Computed values

[a mean-field microkinetic model on RPBE//rev-vdW-DF2 (worse than guessing on published processes)] thermal ALD of Ir on Ir(111) from Ir(C2H4)2(acac), then O2, then CH3OH, doses: 10 Pa for 2 s then 100 Pa for 10 s then 100 Pa for 10 s, with 5 s purges, acac: acetylacetonate (remark: this model missed its lab check; depends on steps whose barriers are unknown; the model has no sink for the precursor's carbon, so any that stays limits growth; etching; that may be false, as this functional puts deposition too far uphill; etching may be this functional's error): net per-cycle Ir growth at 100 °C = -40 atoms/nm², net per-cycle Ir growth at 200 °C = -1300 atoms/nm², net per-cycle Ir growth at 300 °C = -12000 atoms/nm², net per-cycle Ir growth at 400 °C = -49000 atoms/nm²